According to LDA on PBEsol geometries, randomly placed Hf atoms on W sites in tungsten (W) [Im-3m] (c = 3.0/100 per lattice site) has an electronic density of states at the Fermi energy, N(EF) of 0.42 states/(eV atom).
According to PBEsol + non-self-consistent spin-orbit coupling on rescaled r2SCAN geometries, a free-standing 2.97 nm thick (110) film of AuAl2 [Fm-3m] (14 atomic layers) has an electronic density of states at the Fermi energy, N(EF) of 0.328 states/(eV atom).
According to PBEsol, amorphous Ir35Ta65 (melt-quenched) (remark: not fully relaxed; a learned potential made the glass) has a D(EF) of 0.76 states/(eV atom).
According to PBEsol on rescaled r2SCAN geometries, a free-standing 0.9 nm thick (100) film of HfN [Fm-3m] (4 atomic layers) has an electronic density of states at the Fermi energy, N(EF) of 0.438 states/(eV atom).
According to LDA on PBEsol geometries, randomly placed W atoms on Al sites in copper dialuminide (CuAl2) [I4/mcm] (defect-to-lattice-site ratio 2.9:100, corresponding to 4% of the aluminum positions) has an electronic density of states at the Fermi energy, N(EF) of 0.36 states/(eV atom).
At the PBEsol on rescaled r2SCAN geometries level, a free-standing 2.97 nm thick (111) film of tantalum monocarbide (TaC) [Fm-3m] (23 atomic planes, top and bottom surfaces terminated by tantalum) shows an electronic density of states at the Fermi energy, N(EF) of 0.356 states/(eV atom).
At the RPBE on rescaled r2SCAN geometries level, a free-standing 0.73 nm thick (100) film of PtAl [P213] (6-atomic-layer slab, both surfaces Al/Pt-terminated and cut 0.92 Å above the next Al/Pt layer, ordered N adlayer on the top surface at 4.2 atoms/nm²) shows a N(EF) per atom of the conductor of 0.322 states/(eV atom).
According to RPBE on rescaled PBEsol geometries, a free-standing 1.91 nm diameter [110] nanowire of cobalt aluminide (CoAl) [Pm-3m] (wire stoichiometry Al51Co51, 102 atoms in the 1D unit cell) has an electronic density of states at the Fermi energy, N(EF) of 0.487 states/(eV atom).
According to PBEsol, randomly placed Ga atoms on Si sites in cobalt disilicide (CoSi2) [Fm-3m] (defect-to-lattice-site ratio 2.9:100, corresponding to 4% of the silicon positions) has an electronic density of states at the Fermi energy, N(EF) of 0.37 states/(eV atom).
According to PBEsol, amorphous Ir36Ta24N40 (melt-quenched) (remark: some light atoms bonded to each other; its elements have begun to separate, so it may depend on the cell's size; not fully relaxed; a learned potential made the glass) has a D(EF) of 0.45 states/(eV atom).
According to PBEsol on rescaled r2SCAN geometries, a free-standing 3.95 nm thick (110) film of iridium (Ir) [Fm-3m] (thickness of 29 atomic planes) (remark: a lower magnetic state may have been missed) has an electronic density of states at the Fermi energy, N(EF) of 0.978 states/(eV atom).
At the RPBE on rescaled r2SCAN geometries level, a free-standing 0.44 nm thick (10-10) film of Ta2N [P-3m1] (5 atomic layers, both faces Ta-terminated and cut 0.89 Å above the next Ta layer) shows an electronic density of states at the Fermi energy, N(EF) of 1.05 states/(eV atom).
At the r2SCAN on PBEsol geometries level, randomly placed Ta atoms on Rh sites in metallic rhodium (Rh) [Fm-3m] (c = 12.0/100 per lattice site) shows an electronic density of states at the Fermi energy, N(EF) of 1.0 states/(eV atom).
According to r²SCAN, a free-standing 0.59 nm thick (001) film of tantalum arsenide (TaAs) [I41md] (thickness: 4 atomic layers, termination: asymmetric (Ta on top), adsorbate: H (ordered, top side only), coverage: 8.4 atoms/nm²) (remark: magnetic here, unlike the bulk, perhaps spuriously; functionals differ widely on its moments) has a N(EF) per atom of the conductor of 0.349 states/(eV atom).
According to LDA on PBEsol geometries, randomly placed Zn atoms on Ru sites in ruthenium metal (Ru) [P63/mmc] (c = 3.1/100 per lattice site) has an electronic density of states at the Fermi energy, N(EF) of 0.83 states/(eV atom).
According to LDA on PBEsol geometries, randomly placed Al atoms on Si sites in nickel monosilicide (NiSi) [Pnma] (defect-to-lattice-site ratio 3.1:100, corresponding to 6% of the silicon positions) has an electronic density of states at the Fermi energy, N(EF) of 0.25 states/(eV atom).
According to PBEsol, antisite disorder in YAl [Cmcm] (degree of long-range order η = 0.75, 1 for perfect order, 0 for a random alloy) (remark: even the perfect host changes shape in PBEsol, so it may not keep this structure; the lattice partly rebuilt itself on relaxing; a cell changed shape, which a film might not allow) has an electronic density of states at the Fermi energy, N(EF) of 0.91 states/(eV atom) and a ΔE per atom with respect to the ideal crystal of 0.099 eV per atom.
At the r2SCAN on PBEsol geometries level, randomly placed Mg atoms on Al sites in rhodium aluminide (RhAl) [Pm-3m] (defect-to-lattice-site ratio 11.8:100, corresponding to 24% of the aluminum positions) shows an electronic density of states at the Fermi energy, N(EF) of 0.18 states/(eV atom).
At the LDA on PBEsol geometries level, randomly placed B atoms on Si sites in CoSi [P213] (3.1 per 100 lattice sites, or 6% of the Si sites, begun with parallel moments) shows an electronic density of states at the Fermi energy, N(EF) of 0.45 states/(eV atom).
According to PBEsol on rescaled r2SCAN geometries, a free-standing 1.6 nm diameter [100] nanowire of titanium mononitride (TiN) [Fm-3m] (wire stoichiometry Ti45N45, 90 atoms in the 1D unit cell) has an electronic density of states at the Fermi energy, N(EF) of 0.460 states/(eV atom).
At the LDA on PBEsol geometries level, randomly placed interstitial O atoms in vanadium disilicide (VSi2) [P6222] (concentration of 12.2 per 100 lattice sites, magnetic moments initialized parallel) (remark: the interstitials may not be on their most stable site) shows an electronic density of states at the Fermi energy, N(EF) of 0.46 states/(eV atom).
At the r²SCAN level, a free-standing 3.07 nm thick (111) film of scandium trialuminide (Al3Sc) [Pm-3m] (thickness: 13 atomic layers, adsorbate: O (ordered, top side only), coverage: 3.5 atoms/nm²) shows a N(EF) per atom of the conductor of 0.314 states/(eV atom).
At the RPBE on rescaled r2SCAN geometries level, a free-standing 0.81 nm diameter [111] nanowire of OsAl [Pm-3m] (wire stoichiometry Al10Os10, 20 atoms in the 1D unit cell) (remark: partly reconstructed from the ideal cut; functionals differ widely on its moments) shows an electronic density of states at the Fermi energy, N(EF) of 0.634 states/(eV atom).
According to PBEsol, amorphous Ti48Al12C40 (melt-quenched) (remark: some light atoms bonded to each other; a learned potential made the glass) has a D(EF) of 0.52 states/(eV atom).